Relaxed structures from a DFT study of Cu on In's site at the In core of the Lomer edge dislocation in InP (F-43m)

They can include metastable forms and reference structures, such as a clean host or a free molecule. Learned potentials proposed many of the starting structures, and made any amorphous part.

The defect in the dipole's cell (CuIn279P280), relaxed in r2SCAN:
560
Lattice="20.6708 -20.9767 -2.0937 20.6722 20.9767 2.0832 0 0 16.707" pbc="T T T"
In 20.739 -18.857 -0.048
P 18.761 -17.276 -0.028
P 22.861 -17.29 -0.011
In 21.258 -12.794 -0.008
In 25.391 -12.82 -0.01
In 17.21 -12.672 -0.006
In 13.127 -12.463 -0.004
P 27.546 -11.354 -0.008
P 23.341 -11.275 -0.008
P 19.278 -11.217 -0.006
P 11.017 -11.108 -0.003
P 15.233 -11.12 -0.005
In 8.934 -6.942 -0.002
In 13.092 -6.947 -0.004
In 17.184 -6.843 -0.005
In 21.194 -6.751 -0.006
In 25.35 -6.743 -0.007
In 29.58 -6.653 -0.008
In 33.809 -6.648 -0.009
P 11.015 -5.566 -0.003
P 6.931 -5.439 -0.002
P 15.097 -5.443 -0.004
P 19.115 -5.234 -0.005
P 23.226 -5.231 -0.006
P 27.407 -5.18 -0.007
P 35.973 -5.174 -0.009
P 31.69 -5.063 -0.008
In 9.505 -1.366 -0.002
In 12.479 -1.373 -0.003
Cu 1.58 -0.773 0
In 5.637 -0.806 -0.001
In 16.298 -0.843 -0.005
In 20.459 -0.771 -0.005
In 24.674 -0.739 -0.006
In 28.962 -0.652 -0.008
In 34.44 -0.654 -0.009
In 38.779 -0.739 -0.01
In 4.192 2.114 2.017
P 20.225 -20.227 2.083
In 19.015 -15.793 2.061
In 23.122 -15.814 2.07
P 21.109 -14.274 2.076
P 25.275 -14.328 2.077
P 17.13 -14.117 2.074
In 19.291 -9.77 2.082
In 23.358 -9.773 2.08
In 27.543 -9.804 2.08
In 11.014 -9.707 2.086
In 15.219 -9.717 2.083
P 8.912 -8.339 2.088
P 13.12 -8.345 2.086
P 17.264 -8.264 2.083
P 25.443 -8.264 2.081
P 21.306 -8.23 2.082
P 29.614 -8.209 2.08
In 11.01 -4.206 2.11
In 7.025 -4.021 2.081
In 14.985 -4.027 2.082
In 18.887 -3.772 2.084
In 23.005 -3.746 2.082
In 27.256 -3.667 2.081
In 36.143 -3.658 2.078
In 31.698 -3.511 2.079
P 9.09 -2.618 2.138
P 12.93 -2.616 2.139
P 5.253 -2.267 2.085
P 16.772 -2.276 2.084
P 20.866 -2.225 2.083
P 25.034 -2.212 2.082
P 38.353 -2.215 2.072
P 29.357 -2.12 2.081
P 34.026 -2.121 2.078
In 8.503 2.013 2.092
In 13.506 2.015 2.096
In 17.817 2.184 2.088
In 22.002 2.211 2.083
In 26.096 2.247 2.082
In 37.289 2.229 2.072
In 33.469 2.748 2.08
In 29.915 2.753 2.078
P 11.015 3.219 2.09
P 6.449 3.588 2.076
P 15.564 3.602 2.08
P 19.843 3.714 2.083
P 23.977 3.762 2.082
P 27.806 4.066 2.08
P 35.581 4.053 2.078
P 31.693 4.465 2.08
In 8.94 8.008 2.086
In 13.097 8.017 2.086
In 17.314 8.176 2.084
In 21.445 8.205 2.083
In 25.496 8.327 2.081
In 29.574 8.523 2.08
P 11.016 9.608 2.086
P 15.158 9.633 2.085
P 19.362 9.716 2.084
P 23.426 9.776 2.082
P 27.473 9.874 2.081
In 25.499 14.162 2.082
In 17.379 14.265 2.084
In 21.499 14.26 2.083
P 19.483 15.789 2.084
P 23.577 15.775 2.083
P 21.823 18.911 3.995
In 1.546 -0.82 4.112
In 23.753 17.302 4.137
In 20.699 -18.787 4.164
P 22.85 -17.27 4.169
P 18.725 -17.228 4.168
In 21.257 -12.797 4.165
In 25.391 -12.819 4.165
In 17.212 -12.678 4.163
In 13.128 -12.462 4.172
P 27.545 -11.355 4.168
P 23.339 -11.277 4.167
P 19.278 -11.219 4.168
P 11.017 -11.108 4.174
P 15.236 -11.123 4.169
In 8.926 -6.941 4.181
In 13.097 -6.95 4.18
In 17.181 -6.843 4.171
In 21.194 -6.753 4.171
In 25.35 -6.744 4.169
In 29.578 -6.654 4.168
In 33.805 -6.65 4.167
P 11.015 -5.583 4.201
P 6.927 -5.434 4.173
P 15.098 -5.441 4.173
P 19.115 -5.236 4.171
P 23.226 -5.233 4.17
P 27.406 -5.181 4.169
P 35.969 -5.175 4.165
P 31.688 -5.063 4.168
In 9.637 -1.208 4.21
In 12.376 -1.205 4.211
In 5.69 -0.838 4.179
In 16.312 -0.846 4.18
In 20.468 -0.77 4.173
In 24.678 -0.739 4.171
In 28.961 -0.652 4.169
In 34.419 -0.654 4.166
In 38.701 -0.747 4.158
P 7.919 0.618 4.176
P 14.102 0.62 4.176
P 3.723 0.734 4.16
P 18.281 0.735 4.173
P 22.475 0.764 4.171
P 26.691 0.824 4.17
P 36.681 0.818 4.166
P 30.569 1.373 4.169
P 32.803 1.369 4.169
In 11.015 4.815 4.181
In 6.646 5.083 4.163
In 15.379 5.103 4.171
In 19.584 5.193 4.172
In 23.704 5.23 4.17
In 27.689 5.502 4.168
In 35.69 5.489 4.165
In 31.688 5.819 4.168
P 8.91 6.439 4.173
P 13.119 6.447 4.173
P 17.425 6.661 4.17
P 21.597 6.726 4.171
P 25.59 6.891 4.169
P 29.583 7.131 4.169
P 33.798 7.122 4.167
In 11.02 11.171 4.174
In 15.169 11.188 4.171
In 19.348 11.225 4.171
In 23.406 11.229 4.168
In 27.478 11.279 4.169
P 17.263 12.73 4.168
P 25.433 12.731 4.166
P 13.09 12.771 4.173
P 21.395 12.767 4.168
In 19.779 17.301 4.166
In 4.195 2.162 6.249
In 25.495 14.173 6.242
P 19.478 15.773 6.24
P 23.566 15.79 6.226
P 20.219 -20.218 6.259
In 19 -15.765 6.259
In 23.117 -15.801 6.258
P 21.103 -14.264 6.259
P 25.271 -14.321 6.258
P 17.115 -14.099 6.26
In 19.291 -9.774 6.259
In 23.357 -9.777 6.258
In 27.542 -9.805 6.257
In 11.014 -9.705 6.263
In 15.224 -9.726 6.262
P 13.127 -8.353 6.267
P 8.91 -8.342 6.268
P 17.265 -8.267 6.259
P 25.442 -8.265 6.257
P 21.306 -8.233 6.259
P 29.613 -8.21 6.257
In 11.014 -4.143 6.269
In 7.041 -4.017 6.264
In 14.978 -4.024 6.264
In 18.893 -3.773 6.261
In 23.009 -3.746 6.259
In 27.256 -3.667 6.258
In 36.124 -3.666 6.255
In 31.692 -3.513 6.256
P 9.066 -2.596 6.269
P 12.963 -2.592 6.269
P 5.239 -2.283 6.263
P 16.782 -2.285 6.262
P 20.873 -2.226 6.26
P 25.037 -2.212 6.259
P 38.333 -2.212 6.253
P 29.356 -2.12 6.257
P 34.017 -2.121 6.256
In 8.49 2.01 6.266
In 13.526 2.016 6.267
In 17.824 2.183 6.262
In 22.004 2.211 6.26
In 26.095 2.247 6.259
In 37.279 2.236 6.252
In 29.909 2.755 6.257
In 33.462 2.751 6.257
P 11.015 3.21 6.263
P 6.446 3.605 6.261
P 15.576 3.61 6.262
P 19.847 3.716 6.26
P 23.978 3.764 6.259
P 27.802 4.068 6.258
P 35.572 4.06 6.256
P 31.686 4.468 6.258
In 8.937 8.006 6.261
In 13.097 8.016 6.262
In 17.313 8.175 6.259
In 21.446 8.205 6.259
In 25.496 8.327 6.257
In 29.573 8.524 6.257
P 11.015 9.605 6.261
P 15.157 9.632 6.259
P 19.362 9.715 6.258
P 23.426 9.777 6.256
P 27.473 9.875 6.257
In 17.367 14.255 6.254
In 21.504 14.253 6.255
P 22.85 -17.27 8.348
P 27.545 -11.354 8.346
P 23.339 -11.277 8.349
In 13.093 -6.937 8.348
In 17.185 -6.846 8.348
In 21.196 -6.753 8.347
In 25.351 -6.745 8.346
In 29.577 -6.655 8.345
In 33.801 -6.653 8.344
P 11.018 -5.559 8.35
P 15.105 -5.446 8.349
P 19.119 -5.238 8.348
P 23.229 -5.234 8.347
P 27.406 -5.181 8.346
P 35.964 -5.178 8.344
P 31.686 -5.064 8.345
In 16.311 -0.847 8.349
In 20.468 -0.771 8.348
In 24.678 -0.74 8.347
In 28.96 -0.652 8.346
In 34.415 -0.653 8.344
In 38.695 -0.747 8.343
P 14.098 0.614 8.35
P 18.282 0.733 8.348
P 22.475 0.764 8.348
P 26.691 0.824 8.347
P 36.68 0.82 8.343
P 30.568 1.373 8.345
P 32.801 1.37 8.345
In 15.383 5.108 8.35
In 19.585 5.195 8.349
In 23.703 5.232 8.348
In 27.687 5.504 8.346
In 35.685 5.493 8.345
In 31.684 5.822 8.346
P 13.118 6.447 8.35
P 17.428 6.666 8.349
P 21.598 6.729 8.349
P 25.588 6.894 8.347
P 29.578 7.134 8.348
P 33.793 7.125 8.345
In 11.018 11.169 8.35
In 15.166 11.185 8.348
In 19.345 11.221 8.346
In 23.409 11.229 8.344
In 27.472 11.283 8.344
P 17.26 12.727 8.343
P 25.429 12.74 8.334
P 13.088 12.77 8.349
P 21.394 12.764 8.342
In 19.696 17.232 8.344
In 23.793 17.213 8.342
P 21.818 18.759 8.338
In 20.699 -18.786 8.353
P 18.725 -17.227 8.35
In 21.257 -12.795 8.352
In 25.391 -12.819 8.35
In 17.214 -12.68 8.357
In 13.126 -12.462 8.351
P 19.278 -11.217 8.351
P 11.016 -11.108 8.351
P 15.237 -11.126 8.353
In 8.936 -6.927 8.351
P 6.924 -5.44 8.351
In 9.64 -1.228 8.35
In 12.38 -1.226 8.35
In 1.553 -0.778 8.353
In 5.702 -0.85 8.352
P 7.925 0.61 8.351
P 3.738 0.734 8.352
In 11.016 4.81 8.35
In 6.644 5.095 8.351
P 8.911 6.44 8.351
P 20.224 -20.225 10.434
In 23.122 -15.813 10.447
P 21.108 -14.272 10.441
P 25.275 -14.327 10.438
P 17.13 -14.117 10.447
In 19.291 -9.769 10.439
In 23.358 -9.773 10.436
In 27.543 -9.804 10.435
In 11.013 -9.704 10.438
In 15.221 -9.718 10.436
P 8.909 -8.34 10.434
P 13.123 -8.348 10.433
P 17.265 -8.264 10.439
P 25.443 -8.264 10.435
P 21.307 -8.23 10.437
P 29.614 -8.209 10.434
In 11.014 -4.144 10.431
In 7.041 -4.017 10.438
In 14.978 -4.024 10.434
In 18.893 -3.773 10.435
In 23.009 -3.746 10.435
In 27.256 -3.668 10.434
In 36.124 -3.666 10.433
In 31.692 -3.513 10.434
P 9.066 -2.596 10.431
P 12.963 -2.592 10.432
P 5.239 -2.282 10.441
P 16.782 -2.285 10.435
P 20.873 -2.227 10.436
P 25.037 -2.212 10.435
P 38.333 -2.212 10.433
P 29.356 -2.12 10.434
P 34.017 -2.121 10.433
In 8.49 2.01 10.436
In 13.526 2.016 10.432
In 17.824 2.183 10.435
In 22.004 2.211 10.435
In 26.095 2.247 10.435
In 37.279 2.236 10.434
In 29.909 2.755 10.434
In 33.462 2.751 10.434
P 11.015 3.21 10.438
P 6.446 3.605 10.441
P 15.576 3.61 10.437
P 19.847 3.716 10.437
P 23.978 3.764 10.436
P 27.802 4.068 10.435
P 35.572 4.06 10.433
P 31.686 4.467 10.434
In 8.937 8.006 10.44
In 13.097 8.017 10.438
In 17.313 8.176 10.439
In 21.446 8.208 10.437
In 25.494 8.328 10.436
In 29.568 8.53 10.435
P 11.015 9.606 10.439
P 15.158 9.633 10.438
P 19.362 9.718 10.438
P 23.426 9.783 10.436
P 27.466 9.882 10.436
In 25.51 14.146 10.435
In 17.354 14.24 10.438
In 21.502 14.237 10.437
P 19.468 15.751 10.437
P 23.578 15.751 10.437
In 19.015 -15.792 10.457
In 4.195 2.163 10.455
P 18.76 -17.275 12.546
P 22.86 -17.289 12.528
In 21.258 -12.794 12.526
In 25.391 -12.82 12.527
In 17.21 -12.672 12.528
In 13.128 -12.462 12.527
P 27.546 -11.354 12.523
P 23.341 -11.275 12.524
P 19.278 -11.216 12.526
P 11.017 -11.108 12.526
P 15.233 -11.119 12.526
In 8.926 -6.941 12.522
In 13.096 -6.947 12.521
In 17.182 -6.842 12.527
In 21.194 -6.751 12.525
In 25.35 -6.743 12.524
In 29.579 -6.654 12.523
In 33.805 -6.65 12.522
P 11.014 -5.581 12.501
P 6.927 -5.433 12.53
P 15.098 -5.441 12.526
P 19.116 -5.235 12.525
P 23.227 -5.232 12.524
P 27.407 -5.18 12.523
P 35.969 -5.175 12.523
P 31.688 -5.062 12.523
In 9.637 -1.208 12.491
In 12.377 -1.206 12.49
In 5.69 -0.838 12.525
In 16.312 -0.846 12.518
In 20.468 -0.77 12.523
In 24.678 -0.74 12.523
In 28.961 -0.652 12.523
In 34.419 -0.654 12.523
In 38.7 -0.746 12.528
P 7.919 0.618 12.526
P 14.102 0.619 12.523
P 3.723 0.734 12.545
P 18.281 0.735 12.524
P 22.475 0.764 12.524
P 26.69 0.824 12.524
P 36.681 0.818 12.521
P 30.569 1.373 12.522
P 32.803 1.368 12.521
In 11.015 4.815 12.52
In 6.646 5.084 12.54
In 15.38 5.103 12.528
In 19.584 5.194 12.525
In 23.703 5.231 12.524
In 27.688 5.503 12.524
In 35.69 5.489 12.524
In 31.686 5.821 12.522
P 8.91 6.44 12.528
P 13.119 6.448 12.526
P 17.425 6.662 12.528
P 21.597 6.728 12.525
P 25.589 6.893 12.524
P 29.58 7.133 12.522
P 33.798 7.122 12.523
In 11.018 11.17 12.527
In 15.166 11.185 12.528
In 19.346 11.223 12.528
In 23.409 11.23 12.528
In 27.472 11.284 12.527
P 17.26 12.727 12.532
P 25.429 12.741 12.538
P 13.089 12.77 12.528
P 21.394 12.765 12.531
In 19.696 17.232 12.53
In 23.793 17.214 12.53
P 21.818 18.76 12.535
In 20.738 -18.856 12.565
In 1.545 -0.818 12.594
P 20.413 -20.393 14.611
In 19.008 -15.778 14.613
In 23.116 -15.815 14.612
P 21.108 -14.269 14.613
P 25.274 -14.329 14.612
P 17.123 -14.109 14.614
In 19.291 -9.769 14.614
In 23.358 -9.773 14.612
In 27.543 -9.804 14.611
In 11.014 -9.707 14.615
In 15.219 -9.717 14.615
P 8.912 -8.338 14.614
P 13.12 -8.345 14.613
P 17.264 -8.264 14.615
P 25.443 -8.263 14.612
P 21.306 -8.229 14.613
P 29.615 -8.209 14.611
In 11.009 -4.205 14.591
In 7.026 -4.021 14.622
In 14.986 -4.027 14.617
In 18.887 -3.772 14.613
In 23.006 -3.745 14.612
In 27.256 -3.667 14.611
In 36.143 -3.659 14.611
In 31.698 -3.51 14.611
P 9.089 -2.616 14.563
P 12.931 -2.616 14.562
P 5.254 -2.267 14.619
P 16.772 -2.276 14.614
P 20.866 -2.224 14.613
P 25.035 -2.212 14.612
P 38.352 -2.214 14.615
P 29.357 -2.12 14.611
P 34.026 -2.121 14.611
In 8.502 2.012 14.61
In 13.506 2.015 14.603
In 17.817 2.184 14.609
In 22.002 2.211 14.612
In 26.096 2.247 14.612
In 37.289 2.229 14.614
In 33.468 2.749 14.609
In 29.914 2.753 14.612
P 11.015 3.219 14.611
P 6.449 3.589 14.627
P 15.564 3.602 14.618
P 19.843 3.715 14.613
P 23.977 3.763 14.613
P 27.805 4.066 14.612
P 35.581 4.054 14.611
P 31.692 4.466 14.61
In 8.94 8.008 14.616
In 13.096 8.017 14.615
In 17.313 8.176 14.615
In 21.446 8.205 14.614
In 25.495 8.327 14.613
In 29.573 8.524 14.611
P 11.016 9.608 14.616
P 15.158 9.633 14.617
P 19.362 9.716 14.616
P 23.426 9.778 14.615
P 27.473 9.875 14.613
In 25.494 14.174 14.63
In 17.367 14.255 14.622
In 21.504 14.254 14.619
P 19.478 15.774 14.634
P 23.566 15.792 14.648
In 4.191 2.115 14.688
P 3.577 0.647 16.705
P 7.96 0.605 16.705
P 14.034 0.602 16.703
P 18.265 0.739 16.702
P 22.467 0.763 16.701
P 26.689 0.823 16.7
P 36.723 0.799 16.697
P 30.577 1.369 16.699
P 32.813 1.367 16.698
In 11.016 4.816 16.704
In 6.653 5.089 16.705
In 15.379 5.106 16.703
In 19.583 5.193 16.702
In 23.704 5.23 16.701
In 27.689 5.502 16.699
In 35.689 5.489 16.698
In 31.688 5.819 16.698
P 8.914 6.444 16.704
P 13.119 6.449 16.704
P 17.426 6.662 16.703
P 21.597 6.725 16.702
P 25.59 6.891 16.7
P 29.582 7.13 16.699
P 33.797 7.123 16.698
In 11.02 11.171 16.704
In 15.169 11.188 16.705
In 19.348 11.225 16.703
In 23.406 11.229 16.703
In 27.478 11.28 16.701
P 17.263 12.73 16.708
P 25.433 12.731 16.704
P 13.09 12.772 16.704
P 21.395 12.767 16.705
In 19.778 17.301 16.709
In 23.753 17.304 16.738
P 21.822 18.913 16.877
